Simulation summary

Q: What does r2SCAN+rVV10 give for Ac6PtI10 (P-1, triclinic)?
A: The weight loss as iodine in the first decomposition step is 22.5 %.

Q: What does r2SCAN+rVV10 give for Cs2CaScI6 (P-6m2, hexagonal)?
A: The weight loss as iodine in the first decomposition step is 22.8 %.

Q: What does r2SCAN+rVV10 give for ThZr2I6 (P6_3/mcm, hexagonal)?
A: The weight loss as iodine in the first decomposition step is 32.4 %.

Q: What does r2SCAN+rVV10 give for BaSrI3 (Cmc2_1, orthorhombic)?
A: The weight loss as iodine in the first decomposition step is 21.0 %.

Q: What does r2SCAN+rVV10 give for RaBaI3 (Cmc2_1, orthorhombic)?
A: The weight loss as iodine in the first decomposition step is 17.1 %.